Calculated properties

zinc telluride (space group P6$_3$mc), initial space group P63mc, form 2; PBEsol; energy relative to the P63mc (form 1) structure: 0.190 meV/atom